Relaxed structures from a DFT study of Si on Hf's site next to Si on Hf's site in HfSiO4 (I41/amd)

They can include metastable forms, forms that only their symmetry keeps from distorting, and reference structures, such as a clean host or a free molecule. Many lattices were held, and may come from another functional. Learned potentials proposed many of the starting structures, and made any amorphous part.

A supercell with the defect (14 Hf, 64 O and 18 Si atoms, charge +2, net moment 2 μB), relaxed in r2SCAN:
96
Lattice="-6.5812 -6.5812 -5.9708 -6.5812 6.5812 5.9708 -6.5812 6.5812 -5.9708" pbc="T T T"
O -13.144 0.377 -10.835
Si -13.179 1.57 -9.755
Si -10.976 -0.297 -9.127
O -11.799 1.174 -8.793
O -14.305 1.529 -8.627
Hf -9.728 1.933 -8.065
O -10.058 -0.365 -7.773
O -16.47 3.713 -7.833
O -9.882 3.856 -7.802
O -9.922 -2.944 -7.632
O -12.993 3.457 -7.442
Si -9.9 -1.679 -6.696
Hf -13.195 1.622 -6.707
Si -16.518 4.91 -6.715
Si -9.916 5.084 -6.718
O -11.088 1.732 -6.312
O -8.658 1.704 -6.269
O -15.153 4.788 -5.812
O -17.804 4.909 -5.779
O -11.138 5.013 -5.66
O -8.704 4.974 -5.665
O -11.105 -1.6 -5.613
O -8.673 -1.543 -5.646
Hf -6.624 4.886 -5.33
Hf -6.59 -1.642 -5.216
Si -9.898 1.681 -5.193
O -6.518 -3.75 -4.76
O -6.553 0.441 -4.815
O -13.121 0.478 -4.816
O -6.584 2.861 -4.805
O -13.251 6.993 -4.786
O -13.483 2.903 -4.746
Si -14.776 3.943 -4.51
O -16.098 2.94 -4.251
O -16.531 6.864 -4.249
O -9.893 0.463 -4.132
O -9.891 2.895 -4.134
O -9.854 7.038 -4.117
Hf -9.859 -1.623 -3.71
Si -13.188 1.628 -3.693
Si -6.561 1.646 -3.724
Hf -9.952 4.968 -3.715
Si -13.142 8.26 -3.705
O -5.338 -1.646 -3.381
O -7.815 4.892 -3.356
O -7.769 -1.645 -3.307
O -5.393 5.04 -3.257
O -14.461 4.804 -3.198
O -11.85 4.923 -3.117
O -11.949 1.705 -2.669
O -5.324 1.736 -2.685
O -14.382 8.213 -2.654
O -14.38 1.623 -2.61
O -7.772 1.606 -2.634
O -11.936 8.2 -2.643
Hf -9.848 8.236 -2.273
Si -6.518 -1.735 -2.244
Hf -9.861 1.643 -2.237
Hf -3.288 1.711 -2.189
Si -13.149 4.915 -2.221
Si -6.718 4.892 -2.199
O -3.307 -0.348 -1.866
O -9.851 -0.429 -1.807
O -9.785 3.692 -1.783
O -9.822 6.169 -1.812
O -6.445 -0.424 -1.291
O -13.24 6.16 -1.168
O -13.264 10.265 -1.211
O -13.193 3.718 -1.102
O -6.609 3.685 -1.15
O -6.608 6.122 -1.148
Hf -13.161 1.643 -0.753
Hf -6.554 1.588 -0.758
Si -9.861 4.941 -0.759
Hf -13.12 8.197 -0.71
O -8.649 8.2 -0.389
O -4.524 1.588 -0.277
O -2.06 1.618 -0.3
O -11.068 1.658 -0.339
O -11.074 8.304 -0.315
O -8.608 1.573 -0.244
O -11.086 4.957 0.305
O -8.663 4.964 0.345
Si -9.875 1.637 0.748
Si -9.836 8.238 0.708
Si -3.28 1.653 0.759
Hf -6.577 4.93 0.77
O -6.561 2.863 1.178
O -3.254 2.88 1.815
O -9.895 7.09 1.819
O -9.87 2.805 1.878
Hf -9.889 5.018 2.181
O -7.813 4.945 2.62
O -5.377 4.935 2.659
Si -6.609 4.927 3.709
O -6.645 6.148 4.766

A supercell with the defect (14 Hf, 64 O and 18 Si atoms, charge +2, net moment 2 μB), relaxed in HSE06:
96
Lattice="-6.5812 -6.5812 -5.9708 -6.5812 6.5812 5.9708 -6.5812 6.5812 -5.9708" pbc="T T T"
O -13.139 0.376 -10.836
Si -13.183 1.57 -9.759
Si -10.987 -0.287 -9.126
O -11.806 1.178 -8.797
O -14.314 1.522 -8.637
Hf -9.725 1.92 -8.066
O -10.069 -0.365 -7.774
O -16.462 3.712 -7.838
O -9.856 3.847 -7.797
O -9.927 -2.946 -7.63
O -13.011 3.472 -7.455
Si -9.905 -1.681 -6.699
Hf -13.203 1.647 -6.717
Si -16.509 4.908 -6.722
Si -9.844 5.07 -6.736
O -11.088 1.742 -6.323
O -8.665 1.706 -6.27
O -15.162 4.784 -5.795
O -17.798 4.916 -5.793
O -8.677 -1.542 -5.657
O -11.149 4.922 -5.688
O -11.099 -1.602 -5.608
O -8.698 4.979 -5.636
Hf -6.601 4.889 -5.338
Hf -6.595 -1.644 -5.209
Si -9.907 1.684 -5.196
O -6.517 -3.76 -4.772
O -13.124 0.482 -4.821
O -6.562 0.45 -4.819
O -6.573 2.864 -4.828
O -13.488 2.896 -4.742
O -13.214 6.973 -4.733
Si -14.777 3.935 -4.501
O -9.927 2.912 -4.155
O -16.536 6.875 -4.238
O -9.897 0.474 -4.13
O -9.897 7.014 -4.13
Hf -9.847 -1.627 -3.719
Si -13.196 1.62 -3.69
Si -6.572 1.66 -3.735
Hf -9.914 4.955 -3.654
Si -13.145 8.298 -3.684
O -5.343 -1.639 -3.379
O -7.772 -1.669 -3.345
O -7.796 4.89 -3.345
O -5.388 5.043 -3.259
O -14.439 4.793 -3.195
O -11.827 4.932 -3.116
O -11.958 1.701 -2.664
O -7.795 1.672 -2.668
O -5.333 1.747 -2.698
O -14.385 1.623 -2.603
O -14.385 8.212 -2.645
O -11.939 8.212 -2.631
Hf -9.852 8.239 -2.273
Si -6.539 -1.695 -2.241
Hf -9.864 1.636 -2.237
Hf -3.297 1.719 -2.181
Si -13.124 4.914 -2.22
Si -6.702 4.894 -2.187
O -9.839 -0.436 -1.819
O -3.32 -0.347 -1.843
O -9.778 3.698 -1.782
O -9.805 6.166 -1.801
O -6.502 -0.384 -1.33
O -13.225 6.158 -1.165
O -13.267 10.272 -1.213
O -13.18 3.72 -1.099
O -6.597 3.691 -1.14
O -6.598 6.13 -1.146
Hf -6.569 1.541 -0.808
Hf -13.164 1.648 -0.751
Si -9.855 4.938 -0.748
Hf -13.117 8.195 -0.703
O -8.652 8.206 -0.392
O -4.537 1.566 -0.283
O -2.073 1.614 -0.297
O -11.063 1.657 -0.344
O -11.067 8.294 -0.316
O -8.609 1.556 -0.246
O -11.079 4.955 0.312
O -8.664 4.96 0.355
Si -9.873 1.638 0.744
Si -9.832 8.232 0.711
Si -3.297 1.641 0.757
Hf -6.572 4.926 0.769
O -6.575 2.863 1.183
O -9.513 9.512 1.724
O -3.268 2.86 1.819
O -9.892 7.087 1.826
O -9.868 2.801 1.88
Hf -9.9 5.017 2.172
O -7.816 4.956 2.624
O -5.378 4.935 2.655
Si -6.608 4.933 3.705
O -6.645 6.147 4.769

A supercell with the defect (14 Hf, 64 O and 18 Si atoms, charge +2, net moment 2 μB), relaxed in PBEsol:
96
Lattice="-6.5812 -6.5812 -5.9708 -6.5812 6.5812 5.9708 -6.5812 6.5812 -5.9708" pbc="T T T"
O -13.131 0.373 -10.828
Si -13.181 1.58 -9.754
Si -10.99 -0.293 -9.141
O -11.803 1.188 -8.779
O -14.309 1.549 -8.612
Hf -9.715 1.918 -8.076
O -10.063 -0.356 -7.776
O -16.478 3.715 -7.84
O -9.894 3.845 -7.796
O -9.913 -2.944 -7.653
O -13.014 3.471 -7.427
Si -9.904 -1.677 -6.703
Hf -13.19 1.608 -6.704
Si -16.512 4.916 -6.718
Si -9.925 5.068 -6.685
O -11.093 1.732 -6.32
O -8.652 1.699 -6.276
O -15.127 4.799 -5.829
O -17.787 4.926 -5.755
O -8.66 4.984 -5.669
O -11.111 -1.609 -5.611
O -8.673 -1.536 -5.649
O -11.108 4.988 -5.585
Hf -6.61 4.882 -5.323
Hf -6.595 -1.638 -5.219
Si -9.897 1.674 -5.197
O -6.522 -3.742 -4.772
O -6.558 0.435 -4.821
O -13.119 0.471 -4.829
O -13.466 2.902 -4.761
O -6.575 2.86 -4.818
O -13.211 7.015 -4.836
Si -14.769 3.938 -4.523
O -16.102 2.946 -4.246
O -16.511 6.886 -4.238
O -9.901 0.451 -4.129
O -9.872 2.885 -4.122
O -9.842 7.039 -4.113
Hf -9.872 -1.624 -3.717
Si -13.186 1.623 -3.694
Si -6.562 1.645 -3.722
Hf -9.929 4.961 -3.746
Si -13.138 8.21 -3.737
O -5.349 -1.647 -3.385
O -7.814 4.883 -3.366
O -7.788 -1.669 -3.334
O -5.39 5.015 -3.264
O -14.463 4.812 -3.202
O -11.834 4.892 -3.099
O -11.946 1.705 -2.659
O -5.32 1.738 -2.678
O -14.385 1.621 -2.606
O -7.785 1.622 -2.638
O -14.372 8.206 -2.639
O -11.939 8.2 -2.629
Si -6.542 -1.718 -2.252
Hf -9.866 8.24 -2.272
Hf -9.856 1.644 -2.235
Hf -3.295 1.696 -2.187
Si -13.156 4.912 -2.212
Si -6.72 4.878 -2.193
O -3.326 -0.36 -1.855
O -9.849 -0.425 -1.822
O -9.808 3.701 -1.796
O -9.825 6.179 -1.826
O -6.498 -0.387 -1.34
O -13.238 6.16 -1.158
O -13.251 10.266 -1.199
O -13.2 3.713 -1.092
O -6.615 3.678 -1.127
O -6.607 6.124 -1.147
Hf -13.161 1.638 -0.754
Si -9.871 4.953 -0.76
Hf -6.567 1.567 -0.713
Hf -13.121 8.204 -0.724
O -8.644 8.198 -0.393
O -8.643 1.624 -0.295
O -4.512 1.618 -0.305
O -2.05 1.614 -0.307
O -11.09 1.66 -0.341
O -11.075 8.297 -0.324
O -11.095 4.964 0.317
O -8.668 4.971 0.352
Si -9.884 1.661 0.742
Si -9.836 8.234 0.711
Si -3.278 1.656 0.755
Hf -6.587 4.919 0.771
O -6.568 2.884 1.194
O -3.257 2.885 1.823
O -9.898 7.086 1.838
O -9.871 2.826 1.886
Hf -9.895 5.015 2.197
O -5.378 4.941 2.648
O -7.823 4.957 2.622
Si -6.61 4.928 3.711
O -6.626 6.153 4.777

A supercell with the defect (14 Hf, 64 O and 18 Si atoms, charge +2, net moment 2 μB), relaxed in RPBE:
96
Lattice="-6.5812 -6.5812 -5.9708 -6.5812 6.5812 5.9708 -6.5812 6.5812 -5.9708" pbc="T T T"
O -13.139 0.366 -10.825
Si -13.177 1.574 -9.755
Si -10.976 -0.307 -9.146
O -11.792 1.18 -8.794
O -14.309 1.546 -8.621
Hf -9.717 1.92 -8.074
O -10.05 -0.352 -7.778
O -16.472 3.715 -7.823
O -9.902 3.847 -7.789
O -9.913 -2.932 -7.66
O -12.994 3.468 -7.423
Si -9.901 -1.671 -6.706
Hf -13.187 1.607 -6.703
Si -16.506 4.92 -6.706
Si -9.945 5.072 -6.687
O -11.096 1.732 -6.311
O -8.649 1.696 -6.266
O -15.104 4.826 -5.839
O -8.67 -1.529 -5.656
O -17.782 4.911 -5.746
O -8.685 4.985 -5.67
O -11.113 -1.605 -5.622
O -11.157 4.986 -5.612
Hf -6.616 4.878 -5.326
Hf -6.596 -1.641 -5.22
Si -9.897 1.676 -5.196
O -6.515 -3.741 -4.761
O -6.553 0.43 -4.812
O -13.12 0.476 -4.819
O -6.584 2.861 -4.806
O -13.208 6.969 -4.815
O -13.451 2.935 -4.748
Si -14.766 3.963 -4.526
O -16.112 2.981 -4.26
O -16.501 6.852 -4.258
O -9.902 0.452 -4.135
O -9.877 2.894 -4.135
O -9.847 7.037 -4.125
Hf -9.87 -1.62 -3.711
Si -13.185 1.639 -3.699
Si -6.564 1.642 -3.72
Hf -9.941 4.965 -3.742
Si -13.138 8.191 -3.737
O -5.346 -1.646 -3.378
O -7.812 4.887 -3.359
O -7.789 -1.664 -3.311
O -5.367 4.992 -3.254
O -14.49 4.847 -3.203
O -11.859 4.893 -3.124
O -11.943 1.716 -2.671
O -5.319 1.742 -2.686
O -14.379 8.186 -2.655
O -14.389 1.623 -2.621
O -7.787 1.606 -2.641
O -11.935 8.196 -2.64
Hf -9.862 8.244 -2.271
Si -6.536 -1.727 -2.244
Hf -9.857 1.646 -2.232
Hf -3.297 1.707 -2.187
Si -13.171 4.919 -2.226
Si -6.71 4.873 -2.197
O -9.859 -0.419 -1.805
O -3.332 -0.351 -1.846
O -9.806 3.701 -1.791
O -9.834 6.183 -1.819
O -6.47 -0.407 -1.318
O -6.603 6.121 -1.156
O -13.238 6.162 -1.17
O -13.264 10.261 -1.21
O -13.211 3.713 -1.112
O -6.615 3.669 -1.136
Hf -13.16 1.639 -0.759
Si -9.87 4.954 -0.761
Hf -6.568 1.559 -0.712
Hf -13.12 8.199 -0.723
O -8.641 8.203 -0.381
O -8.636 1.61 -0.278
O -4.516 1.623 -0.29
O -2.046 1.623 -0.299
O -11.091 1.66 -0.328
O -11.078 8.312 -0.312
O -11.099 4.962 0.306
O -8.665 4.974 0.343
Si -9.882 1.645 0.748
Si -9.837 8.255 0.715
Si -3.276 1.662 0.757
Hf -6.585 4.912 0.77
O -6.572 2.864 1.197
O -3.248 2.892 1.817
O -9.898 7.098 1.829
O -9.873 2.819 1.879
Hf -9.896 5.021 2.192
O -7.827 4.953 2.627
O -5.376 4.932 2.655
Si -6.612 4.925 3.709
O -6.626 6.154 4.765
